[PBEsol] Cd3Hg3S3TeSe2(10-10) surface (space group #157), t_film = 12.8 Å: conduction band minimum below the vacuum level = 4.79 eV
[LDA] Ga2AlP3(11-20) surface (space group #156), t_film = 5.7 Å: conduction band minimum below the vacuum level = 5.36 eV
[LDA] Hf6S10TeSe, sheet: conduction band minimum below the vacuum level = 5.31 eV
[WC] zinc-blende Si0.5Ge0.5(110) surface, d_slab = 5.9 Å, hydrogen termination: conduction band minimum below the vacuum level = 3.07 eV
[LDA] Ga4AlN3P2(11-20) surface (space group #160), t_film = 3.4 Å: conduction band minimum below the vacuum level = 3.63 eV
[HSE06@PBE] SnSi5(010) surface (space group #44), d_slab = 17.8 Å, hydrogen termination: conduction band minimum below the vacuum level = 3.46 eV
[r2SCAN] InAl2SbAs2 (space group Imm2), (100) surface, 8.4 Å film: conduction band minimum below the vacuum level = 4.00 eV
[RPBE] CdI2-type tin diselenide, 2D sheet, number of layers: 3: conduction band minimum below the vacuum level = 5.11 eV; vs experiment: SnSe2 (P-3m1): electron affinity = 5.18 eV (n-type)
[HSE03] ordered In0.5Al0.5P, (11-20)-oriented film, approximately 8 Å thick, {110} in cubic notation, with nitrogen replacing the outermost phosphorus: conduction band minimum below the vacuum level = 4.08 eV
[HSE06@PBE] Al2B3N5(100) surface (space group #5), t_film = 6.3 Å: conduction band minimum below the vacuum level = 1.92 eV
[PBE] ordered Sc0.5In0.5N(11-20) surface (space group #166), t_film = 6.6 Å: conduction band minimum below the vacuum level = 3.99 eV
[LDA] In2GaP3(100) surface (space group #44), t_film = 6.0 Å: conduction band minimum below the vacuum level = 5.01 eV
[HSE06] In6SbAs2P3(10-10) surface (space group #157), t_film = 19.5 Å: conduction band minimum below the vacuum level = 4.02 eV
[PBEsol] 2H-gallium antimonide(11-20) surface, t_film = 8.6 Å: conduction band minimum below the vacuum level = 3.91 eV; vs experiment: GaSb (F-43m): electron affinity = 4.06 eV (approximate value)
[PBEsol] InGaAl2P4(11-20) surface (space group #156), t_film = 7.8 Å: conduction band minimum below the vacuum level = 3.85 eV
[LDA] In4TeSe2S (space group #6), 2D sheet, 1L nanosheet (remark: doubtful): conduction band minimum below the vacuum level = 4.76 eV
[HSE06@PBE] PbGeO2 (space group #7), 2D sheet, number of layers: 2: conduction band minimum below the vacuum level = 2.35 eV
[LDA] ordered Sc0.5Al0.5N, (110)-oriented film, slab thickness ca. 8 Å, Miller indices {100} referred to the underlying cubic lattice: conduction band minimum below the vacuum level = 2.65 eV
[rSCAN] Sc2SnO5, (001)-oriented film, roughly 10 angstroms thick, using the ordered phase's crystallographic axes, outermost oxygen atoms replaced by selenium: conduction band minimum below the vacuum level = 5.49 eV
[HSEsol] Cs4PdNiSb4(010) surface (space group #12), t_film = 15.1 Å (remark: doubtful: the cells may differ in a second way, such as a distortion that only some of them made, so their differences needn't come from the stated change): conduction band minimum below the vacuum level = 2.16 eV
[LDA] alpha-tin monoxide (space group #129), 2D sheet, number of layers: 3: conduction band minimum below the vacuum level = 3.78 eV; vs experiment: SnO (P4/nmm): electron affinity = 3.8 eV (printed film about 4 nm thick, UPS)
[PBEsol] silica(100) surface (space group #4), t_film = 4.4 Å: conduction band minimum below the vacuum level = 3.05 eV; vs experiment: SiO2 (amorphous): electron affinity = 0.9 eV (298 K)
[HSE06@PBE] ordered Ga0.8Al0.2P(100) surface (space group #82), t_film = 17.4 Å: conduction band minimum below the vacuum level = 3.19 eV
[PBE] wurtzite aluminum nitride(10-10) surface (space group #186), t_film = 10.8 Å: conduction band minimum below the vacuum level = 3.01 eV; vs experiment: AlN (P63mc): electron affinity = 1.9 eV